Computed values

Crystal, Space group, Case, Theory, Remark, Result, experimental value
cubic perovskite CaHfO3, Pm-3m, -, r2SCAN+rVV10, -, E_form -3.53 eV per atom, CaHfO3 (Pnma): formation enthalpy -433 kcal/mol (298 K)
rhombohedral NpAc6O12, "R-3, #148", -, r2SCAN, -, bulk modulus B 115 GPa, -
orthorhombic TiZr2N3, "Immm, #71", dilute C dopant, PBEsol, -, E_sol(C_N) -0.89 eV; N-site substitutional solution enthalpy of C at solute saturation 0.01 eV; volume change per C atom substituting for N 1.8 Å³, -
(10-10) hexagonal Al3Ga2CuEr3 surface, "P-62m, #189", -, r2SCAN, -, E_vac − EF 3.35 eV, -
Pt5Be4Cd, P4/mmm, (001) surface, r2SCAN, -, E_vac − EF 3.17 eV, -
Ta3W5, Im-3m, interstitial C, r2SCAN, -, binding energy of a single interstitial C atom -0.46 eV; V(host + one C atom) − V(host) 8.6 Å³; ΔM_tot of the cell on adding one C atom 0.00 μ_B, -
(100) tetragonal TaUC2 surface, "I41/amd, #141", -, r2SCAN+rVV10, -, E_vac − EF 2.77 eV, -
orthorhombic AlGa2N3, "Imm2, #44", -, a search for surface states (r2SCAN), -, calculated extent of unoccupied surface states into the band gap 0.16 eV; calculated intrusion of filled surface bands into the bulk gap 0.19 eV; calculated portion of the bandgap spanned by surface states 0.35 eV, -
monoclinic Mg2MnP2O8, "P21/c, #14", -, r2SCAN+U, -, E_form -2.77 eV per atom, -
La4Ag3Ga, P4/mmm, -, r2SCAN, -, bulk modulus B 54 GPa, -
triclinic Tl2GeSe3, "P-1, #2", -, r2SCAN+rVV10, -, net spin moment 0.00 μB/atom, -
orthorhombic AlZnAsS, "Pmn21, #31", -, r2SCAN+rVV10, no self-trapped carrier was found, self-trapping energy for holes 0.00 eV, -
(01-13) trigonal Ti4Li2O9 surface, "P-3c1, #165", -, r2SCAN, -, surface formation energy 1.14 J m⁻², -
Ba2ErBiO6, C2/m, Cd on Er's site, "the study of a defect (r2SCAN, against HSE06's band edges)", -, "energy of formation of the defect with the Fermi energy at the gap centre, in the growth limit that favours it 0.26 eV", -
tetragonal Ga2ZnSe4, "P-42m, #111", -, r2SCAN, -, atomic volume 24.0 Å^3/atom, -
tetragonal FeMn2Ge5, "P-4n2, #118", -, r2SCAN, -, maximum magnetic moment on an individual atom 2.72 μ_B; μ0M 0.00 T; absolute value of the spin polarization at EF 51 %; energy of the lowest non-ferromagnetic order relative to the ferromagnetic state -133 meV per magnetic atom, -
orthorhombic Al3Nd2Ge, "Pmm2, #25", -, r2SCAN+rVV10, 4f moments left out, net spin moment 0.00 μB/atom, -
orthorhombic V2SrO5, "Pmmn, #59", -, r2SCAN+rVV10, -, G 46 GPa; tensile modulus 113 GPa, -
(001) tetragonal AlAuNi2 surface, "P4/mmm, #123", nonmagnetic calculation, r2SCAN, -, E_vac − EF 4.89 eV, -
tetragonal Ga4GeSb2Te, "I-42m, #121", -, "the study of doping limits (r2SCAN, against HSE06's band edges)", -, n-type pinning energy below the CBM 0.45 eV; p-type pinning energy relative to the VBM -0.05 eV, -
orthorhombic Ag9Mg3La2, "C222, #21", "neutral missing lanthanum atom, La-rich conditions", r2SCAN, -, E_f 3.01 eV, -
V36CrRh17C18, P-6m2, no spin, r2SCAN, -, atomic volume 11.3 Å^3/atom, -
Bi4O4Se3, P4/mmm, -, r2SCAN+rVV10, -, atomic volume 19.4 Å^3/atom, -
cubic Mg32C15P, "Im-3m, #229", -, r2SCANh, -, E_form 0.14 eV per atom, -
hexagonal Ga3Nb2Hf3, "P63/mcm, #193", -, r2SCAN, -, mass per unit volume 10.52 g/cm^3; energy relative to the most stable decomposition products -59 meV/atom; cohesive energy of the solid 5.59 eV per atom; density of states at the Fermi level 0.36 per eV per atom, -
(210) cubic Hg2Ti4N surface, "Fd-3m, #227", -, r2SCAN+rVV10, -, surface formation energy 1.75 J m⁻², -
full-Heusler GaMnCo2, -, -, r2SCAN, -, bulk modulus B 194 GPa, -
orthorhombic Co2Hf3Si3, "Cmcm, #63", -, r2SCAN, the magnetic order is undecided, net spin moment 0.16 μB/atom, -
rhombohedral InCs4I5, "R-3m, #166", -, r2SCAN+rVV10, -, E_form -1.52 eV per atom, -
Cu20O8(AsO4)7(SeO4), P1, -, r2SCAN+U, -, mass per unit volume 5.27 g/cm^3; energy relative to the most stable decomposition products 28 meV/atom; density of states at the Fermi level 0.13 per eV per atom, -
(110) orthorhombic Mg4Te3Se surface, "Pmn21, #31", -, r2SCAN+rVV10, -, surface formation energy 0.46 J m⁻², -
tetragonal Al7CuLa2, "P4mm, #99", -, r2SCAN, -, minimum site-exchange energy of two unlike atoms -0.17 eV, -